DFT results

Task: estimate the the Bethe-Salpeter equation (on r2SCAN's bands) result for ice XIc (water) (gap: G0W0).
Answer: Bethe-Salpeter binding energy Eb of the first singlet exciton 2.103 eV, energy offset ΔE of the lowest optically bright exciton from the lowest singlet state 0.000 meV and total oscillator strength f_tot of the first bright exciton 4.21 per nm³

Task: estimate the the Bethe-Salpeter equation (on r2SCAN's bands) result for Rb2HfSe3 (R-3) (gap: G0W0).
Answer: Bethe-Salpeter binding energy Eb of the first singlet exciton 0.407 eV, splitting between the lowest singlet exciton and the first bright exciton 0.000 meV, energy spacing from the lowest singlet exciton (S1) to the first nondark one 0.000 meV, total oscillator strength f_tot of the first bright exciton 1.01 per nm³ and f_osc (first bright exciton, optimal polarization) 1.5 per nm³

Task: estimate the the Bethe-Salpeter equation (on r2SCAN's bands) result for cotunnite-type lead bromide.
Answer: Bethe-Salpeter binding energy Eb of the first singlet exciton 0.286 eV, energy offset ΔE of the lowest optically bright exciton from the lowest singlet state 0.000 meV, total oscillator strength f_tot of the first bright exciton 2.30 per nm³ and E(S1) − E(T1) 90.3 meV

Task: estimate the the Bethe-Salpeter equation (on r2SCAN's bands) result for Ti2O3(OH)2·2H2O (Pmn2_1).
Answer: Bethe-Salpeter binding energy Eb of the first singlet exciton 1.041 eV, energy offset ΔE of the lowest optically bright exciton from the lowest singlet state 91 meV, energy spacing from the lowest singlet exciton (S1) to the first nondark one 1 meV and E(S1) − E(T1) 155.4 meV

Task: estimate the the Bethe-Salpeter equation (on r2SCAN's bands) result for BaZr(AsO4)2 (C2/m) (gap: G0W0).
Answer: Bethe-Salpeter binding energy Eb of the first singlet exciton 1.073 eV, energy offset ΔE of the lowest optically bright exciton from the lowest singlet state 167 meV, energy spacing from the lowest singlet exciton (S1) to the first nondark one 163 meV, total oscillator strength f_tot of the first bright exciton 0.54 per nm³, f_osc (first bright exciton, optimal polarization) 0.8 per nm³ and E(S1) − E(T1) 140.2 meV

Q: What does the Bethe-Salpeter equation (on r2SCAN's bands) give for mercurous molybdate (P2/c)?
A: The Bethe-Salpeter binding energy Eb of the first singlet exciton is 0.309 eV, the energy offset ΔE of the lowest optically bright exciton from the lowest singlet state is 0.000 meV and the energy spacing from the lowest singlet exciton (S1) to the first nondark one is 0.000 meV.

Q: What does the Bethe-Salpeter equation (on r2SCAN's bands) give for Ba4SnS4F4 (I-42m) (gap: HSE06)?
A: The Bethe-Salpeter binding energy Eb of the first singlet exciton is 1.282 eV, the energy offset ΔE of the lowest optically bright exciton from the lowest singlet state is 291 meV, the energy spacing from the lowest singlet exciton (S1) to the first nondark one is 291 meV and the E(S1) − E(T1) is 303.9 meV.

Q: What does the Bethe-Salpeter equation (on r2SCAN's bands) give for SiNCl (Pca2_1)?
A: The Bethe-Salpeter binding energy Eb of the first singlet exciton is 1.161 eV and the E(S1) − E(T1) is 299.5 meV.

Task: estimate the the Bethe-Salpeter equation (on r2SCAN's bands) result for scandium thiophosphate (P-1).
Answer: Bethe-Salpeter binding energy Eb of the first singlet exciton 0.480 eV and E(S1) − E(T1) 82.2 meV

Task: estimate the the Bethe-Salpeter equation (on r2SCAN's bands) result for calcite-type scandium borate.
Answer: Bethe-Salpeter binding energy Eb of the first singlet exciton 1.040 eV, energy offset ΔE of the lowest optically bright exciton from the lowest singlet state 0.000 meV, energy spacing from the lowest singlet exciton (S1) to the first nondark one 0.000 meV, total oscillator strength f_tot of the first bright exciton 0.63 per nm³, f_osc (first bright exciton, optimal polarization) 1.9 per nm³ and E(S1) − E(T1) 55.9 meV

Q: What does the Bethe-Salpeter equation (on r2SCAN's bands) give for Cs3H(SH)2 (P4/n)?
A: The Bethe-Salpeter binding energy Eb of the first singlet exciton is 0.423 eV, the energy offset ΔE of the lowest optically bright exciton from the lowest singlet state is 372 meV and the energy spacing from the lowest singlet exciton (S1) to the first nondark one is 0.000 meV.

Task: estimate the the Bethe-Salpeter equation (on r2SCAN's bands) result for KTh2V3O12 (C2/c) (gap: HSE06).
Answer: Bethe-Salpeter binding energy Eb of the first singlet exciton 1.385 eV, total oscillator strength f_tot of the first bright exciton 0.33 per nm³, f_osc (first bright exciton, optimal polarization) 1.0 per nm³ and E(S1) − E(T1) 214.6 meV

Q: What does the Bethe-Salpeter equation (on r2SCAN's bands) give for tin(II) bromide (Pnma)?
A: The Bethe-Salpeter binding energy Eb of the first singlet exciton is 0.346 eV, the energy offset ΔE of the lowest optically bright exciton from the lowest singlet state is 65 meV, the total oscillator strength f_tot of the first bright exciton is 0.93 per nm³ and the E(S1) − E(T1) is 215.0 meV.

Q: What does the Bethe-Salpeter equation (on r2SCAN's bands) give for SrSiN2 (I-42d) (gap: G0W0)?
A: The Bethe-Salpeter binding energy Eb of the first singlet exciton is 0.460 eV, the energy offset ΔE of the lowest optically bright exciton from the lowest singlet state is 0.000 meV, the energy spacing from the lowest singlet exciton (S1) to the first nondark one is 0.000 meV, the total oscillator strength f_tot of the first bright exciton is 0.95 per nm³, the f_osc (first bright exciton, optimal polarization) is 1.4 per nm³ and the E(S1) − E(T1) is 77.4 meV.

Task: estimate the the Bethe-Salpeter equation (on r2SCAN's bands) result for LiCeON (P4/nmm).
Answer: Bethe-Salpeter binding energy Eb of the first singlet exciton 0.559 eV, energy offset ΔE of the lowest optically bright exciton from the lowest singlet state 96 meV, total oscillator strength f_tot of the first bright exciton 0.79 per nm³, f_osc (first bright exciton, optimal polarization) 1.2 per nm³ and E(S1) − E(T1) 107.3 meV

Task: estimate the the Bethe-Salpeter equation (on r2SCAN's bands) result for K3Si3B2O10Cl (P1) (gap: G0W0).
Answer: Bethe-Salpeter binding energy Eb of the first singlet exciton 1.044 eV, energy offset ΔE of the lowest optically bright exciton from the lowest singlet state 0.000 meV, energy spacing from the lowest singlet exciton (S1) to the first nondark one 0.000 meV, total oscillator strength f_tot of the first bright exciton 0.59 per nm³, f_osc (first bright exciton, optimal polarization) 1.8 per nm³ and E(S1) − E(T1) 187.9 meV

Task: estimate the the Bethe-Salpeter equation (on r2SCAN's bands) result for CoScO3 (R3c).
Answer: Bethe-Salpeter binding energy Eb of the first singlet exciton 0.725 eV, energy offset ΔE of the lowest optically bright exciton from the lowest singlet state 340 meV, energy spacing from the lowest singlet exciton (S1) to the first nondark one 0.000 meV, total oscillator strength f_tot of the first bright exciton 0.31 per nm³, f_osc (first bright exciton, optimal polarization) 0.5 per nm³ and E(S1) − E(T1) 501.9 meV

Task: estimate the the Bethe-Salpeter equation (on r2SCAN's bands) result for silver chromate (Fddd).
Answer: Bethe-Salpeter binding energy Eb of the first singlet exciton 0.194 eV, energy offset ΔE of the lowest optically bright exciton from the lowest singlet state 0.000 meV, energy spacing from the lowest singlet exciton (S1) to the first nondark one 0.000 meV, total oscillator strength f_tot of the first bright exciton 0.30 per nm³, f_osc (first bright exciton, optimal polarization) 0.9 per nm³ and E(S1) − E(T1) 16.5 meV

Task: estimate the the Bethe-Salpeter equation (on r2SCAN's bands) result for double perovskite Ba2MgMoO6.
Answer: Bethe-Salpeter binding energy Eb of the first singlet exciton 1.007 eV, energy offset ΔE of the lowest optically bright exciton from the lowest singlet state 612 meV, total oscillator strength f_tot of the first bright exciton 1.31 per nm³ and E(S1) − E(T1) 364.4 meV

Task: estimate the the Bethe-Salpeter equation (on r2SCAN's bands) result for KSbBr2Cl2 (P2/c).
Answer: Bethe-Salpeter binding energy Eb of the first singlet exciton 0.901 eV, energy offset ΔE of the lowest optically bright exciton from the lowest singlet state 0.000 meV, total oscillator strength f_tot of the first bright exciton 4.38 per nm³, f_osc (first bright exciton, optimal polarization) 13.1 per nm³ and E(S1) − E(T1) 584.8 meV

Q: What does the Bethe-Salpeter equation (on r2SCAN's bands) give for CsCrF7 (R3)?
A: The Bethe-Salpeter binding energy Eb of the first singlet exciton is 3.153 eV, the energy offset ΔE of the lowest optically bright exciton from the lowest singlet state is 2030 meV, the total oscillator strength f_tot of the first bright exciton is 0.16 per nm³, the f_osc (first bright exciton, optimal polarization) is 0.5 per nm³ and the E(S1) − E(T1) is 171.9 meV.

Q: What does the Bethe-Salpeter equation (on r2SCAN's bands) give for cesium uranate (I4/mmm)?
A: The Bethe-Salpeter binding energy Eb of the first singlet exciton is 1.227 eV, the energy offset ΔE of the lowest optically bright exciton from the lowest singlet state is 776 meV, the total oscillator strength f_tot of the first bright exciton is 1.83 per nm³ and the E(S1) − E(T1) is 565.7 meV.

Task: estimate the the Bethe-Salpeter equation (on r2SCAN's bands) result for CsBiO2 (C2/c).
Answer: Bethe-Salpeter binding energy Eb of the first singlet exciton 0.808 eV, energy offset ΔE of the lowest optically bright exciton from the lowest singlet state 436 meV, total oscillator strength f_tot of the first bright exciton 0.15 per nm³, f_osc (first bright exciton, optimal polarization) 0.4 per nm³ and E(S1) − E(T1) 260.6 meV

Q: What does the Bethe-Salpeter equation (on r2SCAN's bands) give for magnesium dichromate (R-3)?
A: The Bethe-Salpeter binding energy Eb of the first singlet exciton is 2.458 eV, the energy offset ΔE of the lowest optically bright exciton from the lowest singlet state is 465 meV, the total oscillator strength f_tot of the first bright exciton is 0.19 per nm³ and the E(S1) − E(T1) is 464.3 meV.

Q: What does the Bethe-Salpeter equation (on r2SCAN's bands) give for lead metavanadate (C2/m)?
A: The Bethe-Salpeter binding energy Eb of the first singlet exciton is 0.277 eV, the energy offset ΔE of the lowest optically bright exciton from the lowest singlet state is 0.000 meV, the total oscillator strength f_tot of the first bright exciton is 0.17 per nm³ and the f_osc (first bright exciton, optimal polarization) is 0.5 per nm³.

Task: estimate the the Bethe-Salpeter equation (on r2SCAN's bands) result for SnWO4 (P21/c) (gap: G0W0).
Answer: Bethe-Salpeter binding energy Eb of the first singlet exciton 0.395 eV, splitting between the lowest singlet exciton and the first bright exciton 0.000 meV, energy spacing from the lowest singlet exciton (S1) to the first nondark one 0.000 meV, total oscillator strength f_tot of the first bright exciton 0.14 per nm³, f_osc (first bright exciton, optimal polarization) 0.4 per nm³ and E(S1) − E(T1) 104.2 meV

Q: What does the Bethe-Salpeter equation (on r2SCAN's bands) give for ZnHf(BO3)2 (R-3) (gap: G0W0)?
A: The Bethe-Salpeter binding energy Eb of the first singlet exciton is 1.087 eV, the energy offset ΔE of the lowest optically bright exciton from the lowest singlet state is 0.000 meV, the energy spacing from the lowest singlet exciton (S1) to the first nondark one is 0.000 meV, the total oscillator strength f_tot of the first bright exciton is 0.43 per nm³, the f_osc (first bright exciton, optimal polarization) is 1.3 per nm³ and the E(S1) − E(T1) is 122.4 meV.

Q: What does the Bethe-Salpeter equation (on r2SCAN's bands) give for C4H2N2 (P-1)?
A: The Bethe-Salpeter binding energy Eb of the first singlet exciton is 2.007 eV and the singlet-triplet splitting of the lowest excitons is 2131.0 meV.

Task: estimate the the Bethe-Salpeter equation (on r2SCAN's bands) result for cesium hexabromobismuthate(III) (P4_2/m) (gap: HSE06).
Answer: Bethe-Salpeter binding energy Eb of the first singlet exciton 1.107 eV, energy offset ΔE of the lowest optically bright exciton from the lowest singlet state 0.000 meV, energy spacing from the lowest singlet exciton (S1) to the first nondark one 0.000 meV, total oscillator strength f_tot of the first bright exciton 0.53 per nm³, f_osc (first bright exciton, optimal polarization) 1.6 per nm³ and E(S1) − E(T1) 640.8 meV

Task: estimate the the Bethe-Salpeter equation (on r2SCAN's bands) result for B4P4N4Se3 (P3) (gap: HSE06).
Answer: Bethe-Salpeter binding energy Eb of the first singlet exciton 1.940 eV, energy spacing from the lowest singlet exciton (S1) to the first nondark one 0.000 meV and E(S1) − E(T1) 300.7 meV

Q: What does the Bethe-Salpeter equation (on r2SCAN's bands) give for Ga2SiF6 (Fm-3m)?
A: The Bethe-Salpeter binding energy Eb of the first singlet exciton is 0.844 eV, the energy offset ΔE of the lowest optically bright exciton from the lowest singlet state is 0.000 meV, the total oscillator strength f_tot of the first bright exciton is 13.49 per nm³, the f_osc (first bright exciton, optimal polarization) is 13.5 per nm³ and the E(S1) − E(T1) is 1541.6 meV.

Task: estimate the the Bethe-Salpeter equation (on r2SCAN's bands) result for KNbN2 (I-42d).
Answer: Bethe-Salpeter binding energy Eb of the first singlet exciton 0.314 eV, energy offset ΔE of the lowest optically bright exciton from the lowest singlet state 0.000 meV, energy spacing from the lowest singlet exciton (S1) to the first nondark one 0.000 meV, total oscillator strength f_tot of the first bright exciton 3.61 per nm³, f_osc (first bright exciton, optimal polarization) 5.4 per nm³ and E(S1) − E(T1) 55.9 meV